First-principles data

La3BeAlS7 in P6_3 by r²SCAN => ∂Eg/∂p -43.7 meV/GPa, calculated volumetric deformation potential of the energy gap 2.52 eV, calculated change in the smallest direct energy gap per unit volumetric strain 2.05 eV, bulk modulus −V(∂P/∂V) 57.6 GPa
In2(CN2)3 in R-3c by r²SCAN => ∂Eg/∂p 24.1 meV/GPa, calculated volumetric deformation potential of the energy gap -1.65 eV, calculated change in the smallest direct energy gap per unit volumetric strain -1.65 eV, bulk modulus −V(∂P/∂V) 68.3 GPa
Sr2BeSi2O7 in P-421m by r²SCAN => ∂Eg/∂p 52.0 meV/GPa, calculated volumetric deformation potential of the energy gap -5.86 eV, calculated change in the smallest direct energy gap per unit volumetric strain -6.07 eV, bulk modulus −V(∂P/∂V) 113 GPa
Mg2Ti4O9 in P-3c1 by r2SCAN+U => ∂Eg/∂p 5.2 meV/GPa, calculated volumetric deformation potential of the energy gap -1.00 eV, calculated change in the smallest direct energy gap per unit volumetric strain -0.40 eV, logarithmic volume derivative of the magnetic moment 0.23, bulk modulus −V(∂P/∂V) 193 GPa
Sr3Ca3SnS8 in R-3m by r2SCAN+rVV10 => ∂Eg/∂p -17.3 meV/GPa, calculated volumetric deformation potential of the energy gap 0.90 eV, calculated change in the smallest direct energy gap per unit volumetric strain 0.90 eV, bulk modulus −V(∂P/∂V) 52.1 GPa
SrCuMg(PO4)2 in P-1 by r²SCAN => ∂Eg/∂p 3.8 meV/GPa, calculated volumetric deformation potential of the energy gap -0.35 eV, calculated change in the smallest direct energy gap per unit volumetric strain -0.35 eV, logarithmic volume derivative of the magnetic moment 0.01, bulk modulus −V(∂P/∂V) 92.9 GPa
Ba5Tm8Zn4O21 in I4/m by r²SCAN (remark: 4f levels left out) => ∂Eg/∂p -0.2 meV/GPa, calculated volumetric deformation potential of the energy gap 0.02 eV, calculated change in the smallest direct energy gap per unit volumetric strain -0.12 eV, bulk modulus −V(∂P/∂V) 138 GPa
SrAu2(SO4)4 in Fddd by r²SCAN => ∂Eg/∂p 20.4 meV/GPa, calculated volumetric deformation potential of the energy gap -0.64 eV, calculated change in the smallest direct energy gap per unit volumetric strain -0.61 eV, bulk modulus −V(∂P/∂V) 31.6 GPa
Mg5MnO6 in C2/m by r2SCAN+U => ∂Eg/∂p 29.7 meV/GPa, calculated volumetric deformation potential of the energy gap -4.90 eV, calculated change in the smallest direct energy gap per unit volumetric strain -4.90 eV, logarithmic volume derivative of the magnetic moment 0.01, bulk modulus −V(∂P/∂V) 165 GPa
Ba3La2MoO9 in P-3m1 by r²SCAN => ∂Eg/∂p -26.1 meV/GPa, calculated volumetric deformation potential of the energy gap 2.96 eV, calculated change in the smallest direct energy gap per unit volumetric strain 2.53 eV, bulk modulus −V(∂P/∂V) 113 GPa
BiRuO4 in Pc by r²SCAN => ∂Eg/∂p -14.5 meV/GPa, calculated volumetric deformation potential of the energy gap 1.91 eV, calculated change in the smallest direct energy gap per unit volumetric strain 3.27 eV, logarithmic volume derivative of the magnetic moment 0.65, bulk modulus −V(∂P/∂V) 132 GPa
CsPb in I4_1/acd by r²SCAN => ∂Eg/∂p -180 meV/GPa, calculated volumetric deformation potential of the energy gap 1.91 eV, calculated change in the smallest direct energy gap per unit volumetric strain 1.91 eV, bulk modulus −V(∂P/∂V) 10.6 GPa
Ba5As4 in Cmce by r2SCAN+rVV10 => ∂Eg/∂p -37.9 meV/GPa, calculated volumetric deformation potential of the energy gap 1.38 eV, calculated change in the smallest direct energy gap per unit volumetric strain 1.08 eV, bulk modulus −V(∂P/∂V) 36.5 GPa
laurionite-type Pb(OH)I by r²SCAN => ∂Eg/∂p 50.0 meV/GPa, calculated volumetric deformation potential of the energy gap -1.23 eV, calculated change in the smallest direct energy gap per unit volumetric strain -1.49 eV, bulk modulus −V(∂P/∂V) 24.6 GPa
Ca5Sb2As2 in Cmce by r2SCAN+rVV10 => ∂Eg/∂p -21.0 meV/GPa, calculated volumetric deformation potential of the energy gap 1.00 eV, calculated change in the smallest direct energy gap per unit volumetric strain 0.54 eV, bulk modulus −V(∂P/∂V) 47.8 GPa
NiPt3O6 in Cmmm by r2SCAN+U => ∂Eg/∂p 3.9 meV/GPa, calculated volumetric deformation potential of the energy gap -0.87 eV, calculated change in the smallest direct energy gap per unit volumetric strain -0.52 eV, logarithmic volume derivative of the magnetic moment 0.02, bulk modulus −V(∂P/∂V) 222 GPa
C10H15N5O4 in P2_1 by r2SCAN+rVV10 => ∂Eg/∂p -128 meV/GPa, calculated volumetric deformation potential of the energy gap 2.18 eV, calculated change in the smallest direct energy gap per unit volumetric strain 0.64 eV, bulk modulus −V(∂P/∂V) 17.0 GPa
NiPtF6 in Fm-3m by r2SCAN+U => ∂Eg/∂p 30.6 meV/GPa, calculated volumetric deformation potential of the energy gap -2.92 eV, calculated change in the smallest direct energy gap per unit volumetric strain -2.92 eV, logarithmic volume derivative of the magnetic moment 0.07, bulk modulus −V(∂P/∂V) 95.3 GPa
Ca5MgS6 in C2/m by r²SCAN => ∂Eg/∂p -37.5 meV/GPa, calculated volumetric deformation potential of the energy gap 2.38 eV, calculated change in the smallest direct energy gap per unit volumetric strain 1.48 eV, bulk modulus −V(∂P/∂V) 63.5 GPa
cotunnite-type CaH2 in Pnma by r²SCAN => ∂Eg/∂p 2.0 meV/GPa, calculated volumetric deformation potential of the energy gap -0.10 eV, calculated change in the smallest direct energy gap per unit volumetric strain -0.69 eV, bulk modulus −V(∂P/∂V) 48.8 GPa
La10S19 in P42/n by r²SCAN => ∂Eg/∂p -21.0 meV/GPa, calculated volumetric deformation potential of the energy gap 1.58 eV, calculated change in the smallest direct energy gap per unit volumetric strain 1.58 eV, bulk modulus −V(∂P/∂V) 75.4 GPa
Cu(NO3)2·6H2O in P-1 by r2SCAN+rVV10 => ∂Eg/∂p -0.9 meV/GPa, calculated volumetric deformation potential of the energy gap 0.02 eV, calculated change in the smallest direct energy gap per unit volumetric strain 0.01 eV, bulk modulus −V(∂P/∂V) 22.9 GPa
FeTi(PO4)2 in P21/m by r2SCAN+U => ∂Eg/∂p -12.3 meV/GPa, calculated volumetric deformation potential of the energy gap 0.67 eV, calculated change in the smallest direct energy gap per unit volumetric strain 0.87 eV, logarithmic volume derivative of the magnetic moment 0.01, bulk modulus −V(∂P/∂V) 54.8 GPa
SrCoZr2N4 in Cmcm by r²SCAN => ∂Eg/∂p -9.5 meV/GPa, calculated volumetric deformation potential of the energy gap 1.62 eV, calculated change in the smallest direct energy gap per unit volumetric strain 1.42 eV, logarithmic volume derivative of the magnetic moment 0.63, bulk modulus −V(∂P/∂V) 170 GPa
Ca2FeVO6 in P21/c by r2SCAN+U => ∂Eg/∂p -4.6 meV/GPa, calculated volumetric deformation potential of the energy gap 0.85 eV, calculated change in the smallest direct energy gap per unit volumetric strain 0.79 eV, logarithmic volume derivative of the magnetic moment 0.09, bulk modulus −V(∂P/∂V) 183 GPa
LaAg(SeO4)2 in P-3m1 by r²SCAN => ∂Eg/∂p -37.4 meV/GPa, calculated volumetric deformation potential of the energy gap 1.89 eV, calculated change in the smallest direct energy gap per unit volumetric strain 1.89 eV, bulk modulus −V(∂P/∂V) 50.6 GPa
C12H26N2O10 in P-1 by r2SCAN+rVV10 => ∂Eg/∂p -36.0 meV/GPa, calculated volumetric deformation potential of the energy gap 0.55 eV, calculated change in the smallest direct energy gap per unit volumetric strain 0.44 eV, bulk modulus −V(∂P/∂V) 15.4 GPa
BaScIrO6 in P312 by r²SCAN => ∂Eg/∂p -4.0 meV/GPa, calculated volumetric deformation potential of the energy gap 0.32 eV, calculated change in the smallest direct energy gap per unit volumetric strain 0.43 eV, logarithmic volume derivative of the magnetic moment 0.05, bulk modulus −V(∂P/∂V) 79.2 GPa
YScSe3 in C2/m by r2SCAN+rVV10 => ∂Eg/∂p -71.2 meV/GPa, calculated volumetric deformation potential of the energy gap 3.61 eV, calculated change in the smallest direct energy gap per unit volumetric strain 1.18 eV, bulk modulus −V(∂P/∂V) 50.7 GPa
BaTm2Te4 in Pnma by r2SCAN+rVV10 (remark: 4f levels left out) => ∂Eg/∂p -72.5 meV/GPa, calculated volumetric deformation potential of the energy gap 3.35 eV, calculated change in the smallest direct energy gap per unit volumetric strain 3.35 eV, bulk modulus −V(∂P/∂V) 46.3 GPa
Sc2ZrMoO8 in Cmmm by r²SCAN => ∂Eg/∂p 5.8 meV/GPa, calculated volumetric deformation potential of the energy gap -1.09 eV, calculated change in the smallest direct energy gap per unit volumetric strain -1.14 eV, bulk modulus −V(∂P/∂V) 189 GPa
elpasolite Rb2NaYF6 by r²SCAN => ∂Eg/∂p 125 meV/GPa, calculated volumetric deformation potential of the energy gap -5.10 eV, calculated change in the smallest direct energy gap per unit volumetric strain -5.10 eV, bulk modulus −V(∂P/∂V) 40.9 GPa